DFT results

| Compound | Space group | Functional | Result |
|---|---|---|---|
| MnGe(BO3)2 | R-3 | r²SCAN+U | ρ 4.42 g cm⁻³; formation energy with respect to competing phases -1 meV/atom |
| CaGa2Te4 | No. 66 | r²SCAN | ρ 5.13 g cm⁻³; formation energy with respect to competing phases 28 meV/atom; cohesive energy E_c 3.22 eV atom⁻¹ |
| Nb5Ga2Sb | I4/mcm | r²SCAN | ρ 8.53 g cm⁻³; formation energy with respect to competing phases -13 meV/atom; cohesive energy E_c 5.48 eV atom⁻¹; total DOS at the Fermi energy 0.21 per eV per atom |
| IrCuGe24Si32P6 | No. 1 | r²SCAN | ρ 3.86 g cm⁻³; formation energy with respect to competing phases 100 meV/atom; cohesive energy E_c 4.26 eV atom⁻¹ |